r2SCAN meta-GGA predicts that the point defect Ge(Al) in chalcopyrite AlCuTe₂ (1 in 8) has a ΔE_sub of 1.8 eV.